r2SCAN run on HfTiB4 (I-4m2), (100) surface, 8.0 Å film finished: WF = 4.67 eV
PBEsol run on BaYPd2Ga2 (P-3m1), (11-20) surface, 9.0 Å film finished: WF = 3.27 eV
WC run on MoCr (Fd-3m), (311) surface, 3.6 Å film (remark: doubtful) finished: WF = 3.83 eV
HSE06 run on SnAuBa, (11-20)-oriented film, about 12 Å thick, with Si for the outermost Sn finished: WF = 3.17 eV
HISS run on AlPdZr2, (110)-oriented film, about 11 Å thick, with In for the outermost Al finished: WF = 3.99 eV
r2SCAN run on ZnTiZr4(101) surface (P4/mmm, No. 123), 9.0 Å film finished: WF = 3.34 eV
TM run on AuTiHfN(001) surface (Cmcm, No. 63), 6.4 Å film finished: WF = 3.95 eV
HSE06 run on In2Ag6Au3, (001)-oriented film, about 10 Å thick (on the ordered crystal's own axes) finished: WF = 4.15 eV
HSE06 run on AlGaZn2La, (100)-oriented film, about 10 Å thick ({100} on the underlying tetragonal axes), with Pb for the outermost Al finished: WF = 3.89 eV
PBEsol run on WRh2Cu, (100) film, about 8 Å thick ({110} on the underlying tetragonal axes) finished: WF = 4.95 eV
HISS run on In5Ag4(100) surface (C2/m, No. 12), 5.0 Å film finished: WF = 4.17 eV
PBEsol run on CuNi4(110) surface (I4/m, No. 87), 11.7 Å film finished: WF = 4.65 eV